First-principles data

rSCAN gives AlGaBP3 (P3m1) a formation energy of -0.34 eV per atom.

r2SCAN meta-GGA gives PbSnBa2O6 (C2/m) a formation energy of -2.18 eV per atom.

DFT-LDA predicts that potassium hexafluorotantalate (KTaF6) (Fm-3m) has a formation energy of -3.53 eV per atom.

r²SCAN+SOC predicts that Pd4HfLu3 (Cm) (remark: doubtful: it includes the strain energy of another functional's geometry) has a formation energy of -0.88 eV per atom.